| Crystal | Functional | Remark | Result |
|---|---|---|---|
| gas-phase proton-transfer reaction Si(CH<sub>3</sub>)<sub>3</sub>(NH<sub>2</sub>) + NH<sub>3</sub> → Si(CH<sub>3</sub>)<sub>2</sub>(NH<sub>2</sub>)<sub>2</sub> + CH<sub>4</sub> | CCSD(T)//ωB97X-D3(BJ) | - | reaction enthalpy at 298 K -67.4 kJ/mol |
| the gas-phase ligand exchange RuF5 + SiH(CH3)3 → RuHF4 + SiF(CH3)3 | ωB97M-V//ωB97X-D3(BJ) | not checked against measurements | reaction enthalpy at 298 K -249.7 kJ/mol; Gibbs energy of reaction at 100 °C and 1 bar -250.8 kJ/mol; Gibbs energy of reaction at 200 °C and 1 bar -251.0 kJ/mol; Gibbs energy of reaction at 300 °C and 1 bar -251.2 kJ/mol; Gibbs energy of reaction at 400 °C and 1 bar -251.4 kJ/mol |